crystal & symmetry & case & theory & remark & result \\
\hline
an isolated pair of neutral Be and Ba atoms & - & lowest electronic state found & scalar-relativistic r2SCAN & - & energy of the next electron configuration found above the lowest (2 Å apart) 0.51 eV; energy of the next electron configuration found above the lowest (2.2 Å apart) 0.69 eV; energy of the next electron configuration found above the lowest (2.4 Å apart) 0.44 eV; energy of the next electron configuration found above the lowest (2.6 Å apart) 0.08 eV \\
pair of neutral Mn and Nb atoms in vacuum & - & lowest electronic state found, relative to the separated-atom limit & scalar-relativistic MP2 & not checked against measurements & interaction energy (0.35 Å apart) 4590.2 eV; interaction energy (0.4 Å apart) 3191.8 eV; interaction energy (0.45 Å apart) 2290.3 eV; interaction energy (0.5 Å apart) 1674.8 eV; interaction energy (0.6 Å apart) 943.8 eV; interaction energy (0.7 Å apart) 524.0 eV \\
NiAl & Pm-3m & under a constant hydrostatic pressure of 4 GPa, in tension along [111], other stresses relaxed, stress and strain counted from the hydrostatic state & r²SCAN & - & distance between the Ni-Al neighbours that the load stretches most (at 0% tensile strain) 2.460 Å; distance between the Ni-Al neighbours that the load stretches most (at 1% tensile strain) 2.484 Å; distance between the Ni-Al neighbours that the load stretches most (at 2.5% tensile strain) 2.521 Å; distance between the Ni-Al neighbours that the load stretches most (at 5% tensile strain) 2.583 Å; distance between the Ni-Al neighbours that the load stretches most (at 7.5% tensile strain) 2.644 Å; distance between the Ni-Al neighbours that the load stretches most (at 10% tensile strain) 2.706 Å \\
dehydrated amorphous SiO2 with strained, exposed Si sites and 1.4 free OH/nm² & - & Br atom (bonded to Hf; one of 4 alike) of intact adsorbed HfBr4, coverage = 0.69/nm2 & r2SCAN ΔSCF on r2SCAN+rVV10 geometries & not checked against measurements; one small patch, and a learned potential made the glass; the surface is metastable, as it has a lower form; at best metastable, as a reacted form is lower & core-level Br 3d5/2 binding-energy shift (relative to Br bonded to Hf in gaseous HfBr4) -1.06 eV; initial-state part of the Br 3d5/2 shift (relative to Br bonded to Hf in gaseous HfBr4) -0.39 eV; final-state (screening) part of the Br 3d5/2 shift (relative to Br bonded to Hf in gaseous HfBr4) -0.67 eV \\
substitutional Cl on the O site in amorphous In-Zn-O (In:Zn = 1:5) & - & n-type limit (E_F at the CBM), ½Cl2 and ½O2 reservoirs, O site with pre-defect bonds to Zn of 1.96, 1.99, 2.01 and 2.09 Å & DD-PBE0 & a learned potential made the glass; not checked against measurements; one site in one model; the ion has left its site, so it's more like an interstitial near a neutral vacancy; includes a lasting rearrangement of the glass & formation energy (charge -1) 3.30 eV \\
cubic BN & - & S-for-N substitution (S_N), defect charge +1, concentration 1e20 cm⁻³, carrier-phonon scattering not included & PBEsol (partly with r2SCAN force constants) + T-matrix and Boltzmann transport & the same calculation in r2SCAN missed its lab check on dopants that give free carriers; the defect's scattering is probably a little low & lattice thermal conductivity at 300 K (free paths limited by boundaries to 20 nm) 59.8 W/(m K); lattice thermal conductivity at 300 K (free paths limited by boundaries to 100 nm) 157 W/(m K); lattice thermal conductivity at 300 K (free paths limited by boundaries to 1000 nm) 328 W/(m K) \\
a-Si3N4 surface bearing 4.3 NH2 groups and 4.3 NH groups per nm² & - & reaction N-H* + Ru(tmm)(CO)3 → N-Ru(CO)3(tmm·H)* (Ru(tmm)(CO)3 = tricarbonyl(trimethylenemethane)ruthenium) at a full inhibitor layer of benzotriazole (bound by benzotriazole + NH2* → C6H4N3* + NH3; 3.4 per nm²), simulation cell cross-section 1.16 nm² & rev-vdW-DF2//r2SCAN+rVV10 & not checked against measurements; a higher saddle may lie on the way; from a constrained structure, not a true saddle; its edge-sharing tetrahedra may be unusually reactive; one patch of a glass that a learned potential made; the slab has a lower form; the true top may be higher & transition-state energy (relative to the separated reactants) 2.49 eV; activation barrier (from the adsorbed state) 3.00 eV; shift of the transition-state energy by the inhibitor (inhibited less uninhibited surface, each at its best site) 2.10 eV \\
the gas-phase reaction VBr4 + NH3 → VBr3(NH2) + HBr & - & - & transition-state theory on r2SCAN-D4//ωB97M-V & not checked against measurements; the barrier from the reactants' complex may be much higher & log10 of the rate per molecule in s⁻¹ under 100 Pa of the co-reactant (200 °C) -2.8; log10 of the rate per molecule in s⁻¹ under 100 Pa of the co-reactant (300 °C) -1.8; log10 of the rate per molecule in s⁻¹ under 100 Pa of the co-reactant (400 °C) -1.1 \\
clean W(110) & - & inhibitor layer of butyltrihydroxysilane (bound by Si(nBu)(OH)3 → SiC4H11O3* + ½ H2), simulation cell cross-section 1.48 nm² & rev-vdW-DF2//r2SCAN+rVV10 & r2SCAN+rVV10 missed its lab check on layers' densities and losses; its electronic state is in doubt & saturation coverage (until sites run out or further molecules gain over 1.6 eV less than the first) 5.4 molecules per nm² \\
monoclinic HfO2(-111) hydroxylated to 2.3 bridged and 2.3 terminal OH groups/nm² & - & N atom (in C7H12HfNO; bonded to 2 C and Hf, and to Hf of the surface) of the adsorbed product of the step O-Hf(C5H5)(NMe2)2* + H2O → O-Hf(C5H5)(NMe2)(OH)* + HNMe2 (earlier: HfCp(NMe2)3 binds at O-H and loses NMe2 as HNMe2), coverage = 0.76/nm2 & HSE06 ΔSCF on r2SCAN+rVV10 geometries & its lab check passed, but had no case like this; the product may have lower forms & core-level N 1s binding energy (from the vacuum level of the adsorbate-free surface, calibrated to one measured line) 403.20 eV \\
reaction Ir(MeCp)(chd)(g) + 3/4 HCHO(g) → Ir(s) + cyclo[C(CH2)CHCHCHCH](g) + C6H6(g) + 3/4 CH4(g) + 3/4 H2O(g) & - & chd: 1,3-cyclohexadiene & rev-vdW-DF2 & this method missed its lab check, putting depositions too far uphill & electronic reaction energy -1.13 eV; reaction free energy with each gas at 1 bar (200 °C) -2.49 eV; reaction free energy with each gas at 1 bar (300 °C) -2.75 eV; reaction free energy with each gas at 1 bar (400 °C) -3.02 eV \\
T-phase (P42/nmc) Hf0.5Zr0.5O2 (110) film with 6 layers of metal ions and vacuum on both sides & - & 1 H2O adsorbed on each side of the slab per 26 Å² cell, Hf and Zr on alternating planes, indexed to a 3.6 × 3.6 × 5.2 Å bulk cell & r2SCAN on r2SCAN+rVV10 geometries & not checked against measurements; it may have no barrier to the lower form; sensitive to the arrangement of H; only metastable & magnitude of the difference between its faces' vacuum levels 0.02 eV \\
a-InGaZnO (In:Ga:Zn = 3:1:2) & - & O atom (bonded to 1 In and 3 Zn at 1.99 to 2.07 Å), pristine, quenched model 3 & HSE06 on r2SCAN geometries & such values missed their lab check; a learned potential made the glass & quadrupole coupling C_Q of ¹⁷O -1.83 MHz \\
ZnF2(110) & - & reaction Zn(PMe3)* + 2 F* → Zn vacancy + ZnF2(PMe3)(g) at a top Zn atom (originally bonded to 5 F), 1.65 nm^2 surface supercell & ωB97M-V//r2SCAN+rVV10 & not checked against measurements & desorption energy of the etch product 4.71 eV \\
dissociative electron attachment to gas-phase TiFCl3 yielding F⁻ and TiCl3 & - & - & r2SCAN-D4//ωB97X-D3(BJ) & not checked against measurements & thermochemical threshold energy at 0 K 2.48 eV \\
cubic Y2O3 & - & Ti-for-Y substitution (Ti_Y), defect charge +1, at the Y position coordinated by 6 oxygen atoms at 2.28 Å & r²SCAN & such values missed their lab check & initial-state O 1s binding-energy shift from the perfect crystal (mean over 6 atoms 2.0 Å from the defect's centre) 0.61 eV \\